{"formula": "tetragonal Ni4Be3Ge", "sg": "P4/mmm", "xc": "r2SCAN", "largest atomic moment [μB]": 0.09, "magnetisation [T]": 0.03, "size of the spin polarisation at Fermi level [%]": 4}